Computed values

We ran DFT (PBE) on GaInO<sub>3</sub> (R32) and found that its electron band mass is 0.16 mₑ.
We ran mBJ on delafossite TaAgN<sub>2</sub> and found that its electron band mass is 0.46 mₑ.
We ran DFT (PBE) on ZnLi<sub>2</sub>OSe (P4/mmm) (remark: doubtful: the gap is so narrow that the bands may be inverted) and found that its electron band mass is 0.18 mₑ.
We ran DFT-LDA on GeSi<sub>2</sub>N<sub>4</sub> (Cc) (under biaxial strain of -1.5% in the (001) plane) and found that its electron band mass is 1.02 mₑ.
When ordered Hf<sub>0.5</sub>Ti<sub>0.5</sub>SiO<sub>4</sub> (I-4m2) is calculated with DFT (PBE) (remark: doubtful), the electron band mass is 3.59 mₑ.
When Al<sub>4</sub>GaInN<sub>6</sub> (P3m1) (external pressure of 7.5 GPa) is calculated with DFT (PBEsol), the electron band mass is 0.33 mₑ.
When LuScO<sub>3</sub> (P3m1) is calculated with DFT (PBEsol), the electron band mass is 0.99 mₑ.
When ordered Hg<sub>0.2</sub>Cd<sub>0.8</sub>Te (I-4) is calculated with DFT (PBEsol), the electron band mass is 0.03 mₑ.
When ScCu2InO4 (C2/m) (+1% biaxial strain in the (010) plane) is calculated with PBEsol+U, the electron band mass is 0.46 mₑ.
We ran DFT (PBEsol) on Ta<sub>2</sub>O<sub>5</sub> (Cmmm) (under uniaxial strain of -0.75% in the [010] direction) (remark: doubtful) and found that its electron band mass is 0.39 mₑ.
When ordered W<sub>0.5</sub>Mo<sub>0.5</sub>O<sub>3</sub> (Fm-3m) is calculated with DFT (PBE) (remark: doubtful: the gap is so narrow that the bands may be inverted), the electron band mass is 0.22 mₑ.
We ran DFT (PBE) on WZrN<sub>2</sub>O<sub>2</sub> (Cm) and found that its electron band mass is 1.56 mₑ.
When ordered CdSe<sub>0.75</sub>Te<sub>0.25</sub> (Cm) is calculated with WC, the electron band mass is 0.05 mₑ.
When HgLi<sub>6</sub>O<sub>4</sub> (P4<sub>2</sub>/nmc) is calculated with LDA+U, the electron band mass is 0.53 mₑ.
When ordered Cd<sub>0.25</sub>Zn<sub>0.75</sub>S<sub>0.25</sub>Se<sub>0.75</sub> (R3m) (under uniaxial strain of -2% in the [1-100] direction) is calculated with revTPSS, the electron band mass is 0.11 mₑ.
We ran r2SCAN meta-GGA on Ca5ZnO6 (P-6m2) (+3% biaxial strain in the (0001) plane) and found that its electron band mass is 0.47 mₑ.
We ran WC on TiGeN2O (Cc) (remark: doubtful) and found that its electron band mass is 2.17 mₑ.
When LiICl2 (R-3m) is calculated with DFT-LDA, the electron band mass is 1.20 mₑ.
When ordered GeZr<sub>0.5</sub>Ti<sub>0.5</sub>O<sub>3</sub> (Fm-3m) is calculated with DFT (PBE), the electron band mass is 0.28 mₑ.
When rhombohedral Al4C3 (R-3m) is calculated with DFT (PBE), the electron band mass is 0.35 mₑ.
When ordered Cd<sub>2</sub>P<sub>3</sub>I<sub>0.5</sub>Cl<sub>0.5</sub> (C2) (under biaxial strain of +1.6% in the (010) plane) is calculated with GLLB-SC, the electron band mass is 0.34 mₑ.
We ran r2SCAN meta-GGA on TaNO (C2/m) (-0.8% biaxial strain in the (001) plane) and found that its electron band mass is 1.11 mₑ.
We ran DFT (PBEsol) on Zn<sub>2</sub>MgS<sub>2</sub>Se (Imm2) and found that its electron band mass is 0.17 mₑ.
We ran revPBE+D3(BJ) on orthorhombic tridymite (SiO<sub>2</sub>) (C222<sub>1</sub>) (+4.5% [010] uniaxial strain, lateral dimensions fixed) and found that its electron band mass is 0.95 mₑ. Experiment gives SiO2 (amorphous) an electron mass of 0.5 m_e (film, tunnelling effective mass, thermally grown thin oxide, Fowler-Nordheim tunnelling).